Computed values

[PET-MAD-S 1.6 (machine-learned potential)] ZnCaGe (No. 216) (remark: without LO-TO splitting): highest-frequency Γ mode without LO–TO splitting = 221 cm⁻¹
[SevenNet-l3i5 (machine-learned potential)] BeMg3Te2S2 (Cm): maximum zone-centre vibrational frequency of the computational cell = 400.2 cm⁻¹, mixing energy relative to BeMg3Te4 and BeMg3S4 in the Cm structure = 59.17 meV/atom